We ran HSE06 ΔSCF on r2SCAN+rVV10 geometries on a surface Hf atom (bonded to 6 O, and to S of the adsorbate; 3.3 Å below the adsorbate-free surface's top heavy atom) beside intact adsorbed EtSH on a-HfO$_{2}$ with OH coverage of 6.7 nm⁻² (coverage 0.84 per nm²) (remark: its lab check passed, but had no case like this; one small patch, and a learned potential made the glass; its calibration, in a metal, may not carry over; less sure for a transition metal in a compound) and found that its Hf 4f7/2 binding energy (referenced to the vacuum level of the adsorbate-free surface, calibrated to one measured line) is 20.73 eV.